Simulation summary

Formula	Symmetry	Method	Remark	Result
Ba2Ca2P2O	I4/mmm, #139	r²SCAN	-	calculated lowest direct band-gap energy E_dir 0.833 eV
CoMoN2	P6_3/mmc, #194	HSE06	doubtful	calculated energy band gap 0.32 eV